Computed values

1. Si in #227, interstitial Be at the perfect 60° dislocation, Burgers vector 1/2⟨110⟩, line along ⟨110⟩, glide plane (111), core structure: glide set, with a 5/7 ring and its core atoms paired along the line, one defect per 15.4 Å of line: r²SCAN (remark: this method missed its lab check) E$_b$ to the dislocation (E$_b$ > 0 attractive), E$_F$ − E$_{VBM}$ = 0.21 eV 1.17 eV, E$_b$ to the dislocation (E$_b$ > 0 attractive), E$_F$ − E$_{VBM}$ = 0.34 eV 1.30 eV